Calculated properties

crystal & symmetry & system & functional & result \\
\hline
SrRh$_{2}$(P$_{2}$O$_{7}$)$_{2}$ & P$\bar{1}$, #2 & - & DFT-r2SCAN & static dielectric constant κ 8.0 \\
Ni$_{3}$CoF$_{8}$ & C222, #21 & at a temperature of 300 K & r²SCAN+U & lattice thermal conductivity along the a axis within a single 100 nm grain 4.6 W/(m K); κ$_{L}$ ∥ b (within one 100 nm grain) 4.8 W/(m K); phonon thermal conductivity in the c direction inside one 100 nm grain 4.1 W/(m K) \\
ZnGaAlTe$_{2}$Se$_{2}$ & P1, #1 & electrons & HSE06 + SOC & maximum PF/τ at 300 K 7.5 ×10¹⁰ W/(m K² s); maximum PF/τ at 600 K 24 ×10¹⁰ W/(m K² s); maximum PF/τ at 900 K 44 ×10¹⁰ W/(m K² s) \\
ordered CaGe$_{0.5}$Si$_{0.5}$N$_{2}$ & I$\bar{4}$, #82 & - & DFT-r2SCAN & elastic tensor component C$_{11}$ 334 GPa; elastic tensor component C$_{12}$ 73.3 GPa; elastic tensor component C$_{13}$ 105 GPa; elastic tensor component C$_{33}$ 128 GPa; elastic tensor component C$_{44}$ 104 GPa; elastic tensor component C$_{66}$ 34.8 GPa \\
lanthanum calcium borate & C2, #5 & - & DFT-r2SCAN & highest polar longitudinal optical phonon frequency 1520 1/cm \\
SiS2 & P21/c & - & r²SCAN+rVV10 & c$_{v}$ at 298 K 0.655 kJ/(kg K) \\
CaCoTeO$_{5}$ & C2/c, #15 & - & r²SCAN+U and HSE06 & static dielectric constant κ 11.8 \\
Mn$_{3}$SbTe$_{3}$ & P6$_{3}$/m, #176 & - & r²SCAN+rVV10 & average on-site IFC (Mn) 81 N/m; average on-site IFC (Sb) 63 N/m; average on-site IFC (Te) 88 N/m \\
alpha-Sn2P2O7 & P21/c & holes & HSE06 + SOC & maximum PF/τ at 300 K 15 ×10¹⁰ W/(m K² s); maximum PF/τ at 600 K 28 ×10¹⁰ W/(m K² s); maximum PF/τ at 900 K 34 ×10¹⁰ W/(m K² s) \\
SbOSe & C2, #5 & at a temperature of 300 K & r²SCAN+rVV10 & median speed of the phonons responsible for heat conduction along the hardest heat-flow direction 0.99 km/s; median τ of heat-carrying phonons along the direction of lowest κ 6.4 ps \\
Sr2Sn3O8 & C2/m & - & DFT-r2SCAN & formation energy from the elements -2.32 eV atom⁻¹ \\
Th$_{2}$N$_{2}$S & P$\bar{3}$m1, #164 & at a temperature of 600 K & DFT-r2SCAN & third- to second-order force ratio F$_{3}$/F$_{2}$ in percent at classical thermal displacements 17; percentage contribution of four-phonon processes to the scattering of heat-carrying phonons 9; percentage contribution of tunneling to thermal conductivity 1 \\